DFT results

Crystal & Space group & Method & Refractive index along the a axis at 589 nm & Refractive index along the b axis at 589 nm & Refractive index along the c axis at 589 nm \\
\hline
Na$_2$LiCdBr$_5$ & Cmc2$_1$ & r2SCAN+rVV10 shifted to the HSE06 gap & 1.86 & 1.87 & 1.86 \\